First-principles data

Compound & Symmetry & Case & Theory & Work function Φ [eV] \\
\hline
Fe3N2 & Pnma & (001) surface, 16.5 Å slab & PBEsol & 5.0 \\